Calculated properties

1. tetragonal tungsten silicide (WSi2) in #139: RPBE (remark: not checked against measurements; may not be converged with the cell's size) unbound Schottky defect formation energy per f.u. 5.16 eV, antisite pair formation energy (non-interacting defects) 8.33 eV, formation energy of an Si Frenkel pair (isolated vacancy and interstitial) 7.38 eV
2. hexagonal lanthanum(III) oxide in #164, La vacancy next to a N substitutional on O, q = +1, 4-coordinate O site, point group C1: RPBE at r2SCAN's lattice average distance between the defect N atom and 2 neighboring O atoms 1.385 Å
3. amorphous In-Zn-O with In:Zn = 1:5, O atom (neighbours Zn at 1.98 Å (which has 4 O), Zn at 1.99 Å (4 O), Zn at 2.00 Å (4 O), Zn at 2.06 Å (4 O)), no defects, quench #1, broadening = 1 eV, energy calibrated to expt. ZnO peak: r2SCAN with a full core hole (remark: not checked against measurements; a learned potential made the glass) O K-edge absorption cross section at the 1st of 3 peaks 1.29 Mb, O K-edge absorption cross section at the 2nd of 3 peaks 0.55 Mb, O K-edge NEXAFS cross section at the 3rd of 3 maxima 0.40 Mb
4. rock-salt magnesium monoxide, Au substitutional on Mg, charge 0, spin 1/2, about D4h symmetry, nucleus: Mg with 6 O at 2.04 to 2.11 Å, 4.24 Å from the atom with the most spin, mean of 4 alike: DD-PBE0 on HSE06 geometries (remark: the isotropic part lacks core polarization) ²⁵Mg isotropic hyperfine coupling constant -2.91 MHz, ²⁵Mg axial hyperfine parameter b (A∥ = a + 2b) -0.42 MHz
5. homogeneous gas-phase silylation step CrO2Cl2 + Si2Cl6 → CrO2(SiCl3)Cl + SiCl4: transition-state theory with Eckart tunneling on ωB97M-V//ωB97X-D3(BJ) (remark: not checked against measurements) common logarithm of the high-pressure limiting rate coefficient in cm³ molecule⁻¹ s⁻¹ at 100 °C -46.6, common logarithm of the high-pressure limiting rate coefficient in cm³ molecule⁻¹ s⁻¹ at 200 °C -40.1, common logarithm of the high-pressure limiting rate coefficient in cm³ molecule⁻¹ s⁻¹ at 300 °C -35.7, common logarithm of the high-pressure limiting rate coefficient in cm³ molecule⁻¹ s⁻¹ at 400 °C -32.7
6. hydroxylated (101) face of α-cristobalite SiO2 with 4.9 OH nm⁻² present as single silanols, band of the umbrella of CH3 bonded to N (2 modes per cell) at the reacting site after the step O-HfCl3* + Me2NNH2 → O-HfCl2(NHNMe2)* + HCl (earlier: HfCl4 binds at O-H and loses Cl as HCl), computational cell 1.6 nm² in area: r2SCAN+rVV10 (remark: not checked against measurements; the product may have lower forms) out-of-plane IR intensity per cell 2.0 km/mol
7. elementary step N2O* → NO* + N* on Cl-covered Ir(111) with 7.8 preadsorbed Cl atoms per nm², slab area 1.03 × 10⁻¹⁴ cm² per cell: RPBE//rev-vdW-DF2 (remark: not checked against measurements; the layer rearranges into a higher form than its reference, and a lower one may exist; the search may have missed a lower arrangement of the layer) reaction energy with each species adsorbed separately 0.55 eV
8. amorphous sp²-bonded BN, reaction B-N + HCl → B-Cl + H-N of one molecule with one B-N bond, at one 1.44 Å bond picked as typical, with the attacked B bonded to 3 N, and the leaving N to 3 B at angles of 110° and 119° to the bond: r2SCAN+rVV10 (remark: this method missed its lab check on reaction energies; the glass is a bond-switching model) Δ_rE relative to the infinitely separated molecule and glass, negative if exoergic 1.13 eV
9. amorphous indium gallium zinc oxide with an atomic ratio of In:Ga:Zn = 3:1:1, Ga atom (bonded to 4 O; 3.54 Å from the defect) at an O vacancy holding one H (charge -1; as H on metal; the missing O was bonded to 2 In and 2 Zn; nearest metals Zn at 1.7 Å, Zn at 1.9 Å, In at 2.4 Å, Zn at 2.5 Å and Ga at 3.2 Å): DFT (r2SCAN) (remark: such values missed their lab check; a learned potential made the glass; it may ionize in a larger cell; metals trap two of the electrons, and in HSE06 such forms are almost never as stable as charge +1; includes a lasting rearrangement of the glass) ⁷¹Ga quadrupole coupling constant (C_Q) -22.6 MHz, electric-field-gradient (EFG) asymmetry η 0.67
10. fluorine-passivated Si(100)-2×1 surface with a single F on every dimer atom, Hf atom (in C9H17HfN2; bonded to 2 N and 5 C, and to F of the surface) of reacted HfCp(NMe2)3 (split into C9H17FHfN2 (with F from the slab, with no bond to the surface) and C2H6N (on Si)), areal coverage of 0.85 per square nanometer: PBEsol ΔSCF on r2SCAN+rVV10 geometries (remark: its lab check passed, but had no case like this; its calibration, in a metal, may not carry over; other products may be lower; less sure for a transition metal in a compound) BE(Hf 4f7/2) relative to E_vac of the surface prior to adsorption (single-line experimental calibration) 21.18 eV
11. diamond-cubic Ge in Fd-3m, Hg on Ge's site, in its lowest form at each charge: hybrid DFT (HSE06) formation energy change ΔE_form at the VBM for defect charge -2 and a -1.5% hydrostatic change in cell volume 85 meV, formation energy change ΔE_form at the VBM for defect charge -2 and a +1.5% hydrostatic change in cell volume -84 meV, ΔE_f at -2% biaxial strain in the (001) plane, lowest-energy defect orientation, q = -2, E_F = E_VBM -65 meV, ΔE_f at +2% biaxial strain in the (001) plane, lowest-energy defect orientation, q = -2, E_F = E_VBM -513 meV, strain-induced shift in formation energy for the lowest-energy defect orientation, uniaxial stress along [110], -1% strain, q = -2, E_F = E_VBM -102 meV, strain-induced shift in formation energy for the lowest-energy defect orientation, uniaxial stress along [110], +1% strain, q = -2, E_F = E_VBM -125 meV
12. elementary step N2H4* → NH2NH* + H* on I-covered Mo(321) with 6.3 preadsorbed I atoms per nm², slab area 1.11 × 10⁻¹⁴ cm² per cell: optB88-vdW//rev-vdW-DF2 (remark: the same calculation in rev-vdW-DF2 missed its lab check on clean surfaces' barriers; the barrier may be too high, as the path starts above the reactants' lowest state; any barrier to entering the layer is left out) apparent activation energy relative to the gas-phase reactant -0.68 eV
13. Al(acac)Cl2 on the Al-terminated Ni2Al3(10-11) surface, acac: acetylacetonate: r2SCAN+rVV10//rev-vdW-DF2 (remark: the same calculation in rev-vdW-DF2 missed its lab check on binding energies) harmonic Gibbs free energy of adsorption at 10 Pa and 200 °C -1.56 eV, harmonic Gibbs free energy of adsorption at 10 Pa and 300 °C -1.24 eV, harmonic Gibbs free energy of adsorption at 10 Pa and 400 °C -0.93 eV
14. Ga diffusion along the Σ3(111)[1-10] symmetric tilt GB in fcc Cu: DFT (r2SCAN) (remark: this method missed its lab check) segregation energy relative to the most stable site in bulk Cu (negative = favourable) 0.00 eV
15. zinc-blende GaAs in F-43m, Si on Ga's site next to a vacancy of Ga, charge -1, spin 1/2, about C1 symmetry, nucleus: Ga with 4 As at 2.45 to 2.48 Å, 2.45 Å from the atom with the most spin: PBEsol on HSE06 geometries (remark: the isotropic part lacks core polarization) ⁶⁹Ga isotropic hyperfine coupling -9.12 MHz, ⁶⁹Ga anisotropic hyperfine parameter b (A∥ = a + 2b) 3.61 MHz
16. bare w-ZnO(10-10), ordered monolayer of the carboxylic acid C13H26O2 (R-COOH → RCOO* + H*, R = dodecyl, H* on a surface anion), packing density 4.47 molecules/nm², 3 per supercell: rev-vdW-DF2 (remark: this kind of calculation missed its lab check; such tilts were far too large) average chain tilt angle with respect to the surface normal 37.7 degrees
17. free-standing (111) slab of polar orthorhombic (Pca21) HfO2 with 6 cation layers, polar c axis, 1×2 cell, 2 OH⁻ on the P+ face and 2 H⁺ on the P− face, 2 La_Hf + 1 V_O per 90 Å² cell, La in the outermost cation layer of the P+ face: r2SCAN on r2SCAN+rVV10 geometries (remark: the same calculation in r2SCAN+rVV10 missed its lab check) energy of segregation from the slab's innermost layers (negative when energetically favourable) -2.350 eV per La
18. tetragonal (P42/nmc) ZrO2 with N on 1.56% of the anion sites and H on 1.56% of the anion sites, stress-free, Zr32O62NH cell: DFT-PBEsol (remark: not checked against measurements) mean optical dielectric constant 5.68
19. monoclinic ZrO2 in P21/c, Cl on O's site next to interstitial H, charge -1, spin 1/2, on the O site with 3 Zr at a mean 2.09 Å, about C1 symmetry, nucleus: Cl with 1 H at 2.42 Å, 4 Zr at 2.44 to 2.85 Å and 3 O at 2.55 to 2.77 Å, part of the defect, 2.47 Å from the atom with the most spin: hybrid DFT (HSE06) (remark: the isotropic part lacks core polarization; in a test radical the isotropic part was over 25% off the all-electron value) chlorine-35 hyperfine interaction principal value closest to zero -3.16 MHz, intermediate-magnitude principal value of the ³⁵Cl hyperfine tensor -3.95 MHz, ³⁵Cl principal hyperfine coupling constant of largest magnitude -5.53 MHz
20. amorphous H12Si108 (a-Si:H, 10 at.% H), reaction Si-Si + CH3OH → Si-OCH3 + H-Si of one molecule with one Si-Si bond, for cleavage of one 2.47 Å bond selected for a low saddle-point energy, between the attacked Si (bonded to 4 Si) and the leaving Si (bonded to 4 Si, at 102°, 104° and 135° to the bond): PBE0-D3(BJ) on r2SCAN+rVV10 geometries (remark: barely checked against measurements; a learned potential made the glass; other bonds change too; probably about 0.2 eV too low, to judge by coupled cluster on molecules; the highest of 3 saddles; includes the molecule's move from another atom, where it may react more easily) activation energy E_a from the lowest-energy pre-reaction state at the bond 1.06 eV
21. gaseous FeOF, name: fluorooxoiron: binary-encounter-Bethe (BEB) theory on G0W0 levels//ωB97X-D3(BJ) (remark: not checked against measurements; a ground state's spin is unsure) peak electron-impact total ionization cross section (TICS) 6.35 Å², electron energy at which the ionization cross section peaks 110 eV
22. wurtzite GaN in P63mc, Ca on Ga's site next to F on N's site, charge 0, spin 1/2, about C1 symmetry, nucleus: F with 2 Ga at 1.96 to 1.98 Å and 1 Ca at 2.18 Å, part of the defect, 2.65 Å from the atom with the most spin: hybrid DFT (HSE06) (remark: this charge is never the stable one; in a test radical the isotropic part was over 25% off the all-electron value) Fermi contact hyperfine constant for ¹⁹F 837 MHz, anisotropic hf coupling A_aniso of ¹⁹F (A∥ = A_iso + 2A_aniso) 80.2 MHz
23. cubic yttrium(III) oxide in #206, H interstitial next to a Zr substitutional on Y, charge -1, spin 1/2, on the Y site with 6 O at a mean 2.28 Å, about C1 symmetry, nucleus: O with 1 Zr at 2.17 Å and 3 Y at 2.25 to 2.32 Å, 2.17 Å from the atom with the most spin: r2SCAN on HSE06 geometries (remark: in a test radical the isotropic part was over 25% off the all-electron value) isotropic hyperfine parameter a for ¹⁷O -10.0 MHz, anisotropic ¹⁷O hyperfine coupling constant b (A∥ = a + 2b) -3.52 MHz
24. CH2CHCHCH2(ads) on Rh(100): detailed balance with unit sticking on r2SCAN+rVV10//rev-vdW-DF2 (remark: the same calculation in rev-vdW-DF2 missed its lab check on binding energies) log10 of the desorption rate constant in s⁻¹ at 200 °C -15.0, log10 of the desorption rate constant in s⁻¹ at 300 °C -9.3, log10 of the desorption rate constant in s⁻¹ at 400 °C -5.3
25. amorphous In-Ga-O with In:Ga = 1:5, O atom (neighbours Ga at 1.79 Å (which has 4 O), In at 2.00 Å (4 O); 2.5 Å from the defect) at an O vacancy (charge +2; the missing O was bonded to 4 Ga; nearest metals Ga at 2.2 Å, Ga at 2.3 Å, Ga at 3.1 Å, Ga at 3.1 Å and Ga at 3.1 Å): HSE06 ΔSCF on r2SCAN geometries (remark: not checked against measurements; a learned potential made the glass; includes a lasting rearrangement of the glass; without the cell's charged background, about 0.2 eV higher per unit of positive charge) ΔE_B(O 1s) with respect to the pristine-film O average -1.03 eV
26. amorphous indium gallium zinc oxide with an atomic ratio of In:Ga:Zn = 5:1:3, O atom (bonded to 2 In and 1 Zn; 2.95 Å from the defect) at an O vacancy (charge +2; the missing O was bonded to 1 In and 3 Zn; nearest metals Zn at 2.2 Å, In at 2.2 Å, Zn at 2.3 Å, Zn at 2.3 Å and In at 2.8 Å): HSE06 on r2SCAN geometries (remark: such values missed their lab check; a learned potential made the glass) ¹⁷O C_Q 4.66 MHz
27. MoSi2 in I4/mmm, 0.2 at.% excess Si: r2SCAN + transition-state theory with r2SCAN vibrations (remark: this method missed its lab check on diffusion in compounds; a lower path may exist; may not be converged with the cell's size) Arrhenius activation energy of the c-axis mass-transport diffusion coefficient of Mo (not the tracer coefficient) at 300 °C 6.61 eV, lg D of Mo parallel to c at 100 °C, mass-transport diffusivity rather than tracer diffusivity, D in cm² s⁻¹ -91.4, lg D of Mo parallel to c at 300 °C, mass-transport diffusivity rather than tracer diffusivity, D in cm² s⁻¹ -60.3, lg D of Mo parallel to c at 400 °C, mass-transport diffusivity rather than tracer diffusivity, D in cm² s⁻¹ -51.7, pre-exponential factor of the net-transport (non-tracer) diffusion coefficient of Mo along the c axis 0.007 cm²/s, activation volume for net-transport (non-tracer) diffusion of Mo along the c axis 0.10 atomic volumes
28. YAG (yttrium aluminium garnet) in #230, Au substitutional on Y: hybrid DFT (HSE06) d_min(Au–O), q = +2 2.06 Å, displacement of Au from the lattice site in charge state +2 0.13 Å, d_min(Au–O), q = +1 2.07 Å, displacement of Au from the lattice site in charge state +1 0.02 Å, d_min(Au–O), q = 0 2.09 Å, displacement of Au from the lattice site in charge state 0 0.00 Å
29. hydroxylated rutile SnO2(110), 4.7 OH_t and 4.7 OH_b per nm², In atom (in CH3In; bonded to C, and to 4 O of the surface) of the adsorbed product of the step O-H* + O-InMe2* → (O)2InMe* + CH4 (earlier: InMe3 binds at O-H and loses Me as CH4), areal coverage of 0.78 per square nanometer: r2SCAN ΔSCF on r2SCAN+rVV10 geometries (remark: its lab check passed, but had no case like this; its calibration, in a metal, may not carry over; the product may have lower forms) BE(In 3d5/2) relative to E_vac of the surface prior to adsorption (single-line experimental calibration) 450.34 eV
30. cubic nickel disilicide (NiSi2) in #225, H interstitial, preferred site, H chemical potential from H2(g): RPBE on rescaled r2SCAN geometries (remark: not checked against measurements) solution energy E_sol excluding zero-point energy 1.66 eV, solution energy E_sol with r²SCAN ZPE 1.67 eV
31. amorphous In-Zn-O with In:Zn = 5:1, hydroxyl's H at interstitial H (charge +1): DFT (r2SCAN) (remark: such values missed their lab check, which had only other elements; a learned potential made the glass; some sites include a lasting rearrangement of the glass) unsigned quadrupolar coupling C_Q of the ²H nucleus, average of 28 sites 0.229 MHz, lowest absolute value of C_Q(²H) across 28 sites 0.139 MHz, max. absolute ²H QCC (C_Q, 28 sites) 0.308 MHz, 1σ variation over 28 sites in the unsigned ²H NMR quadrupolar coupling C_Q 0.047 MHz, site-averaged ²H NMR quadrupolar coupling magnitude C_Q (6 sites whose oxygen is bonded to 2 indium and 1 zinc neighbours) 0.239 MHz, ²H NQCC magnitude abs(C_Q), averaged over the 17 sites where its O is bonded to 3 In 0.223 MHz
32. Pca2₁ Hf0.5Zr0.5O2 with 12.5% Sc on cation sites, compensated by vacancies on 3.12% of O sites, film orientation (111), +2% biaxial strain, single quasi-random Hf14Zr14Sc4O62 supercell, lowest unconstrained path located for switching 32 formula units: DFT (r2SCAN) (remark: not checked against measurements; the polar phase is strongly distorted) activation barrier for ferroelectric switching 9.4 meV per formula unit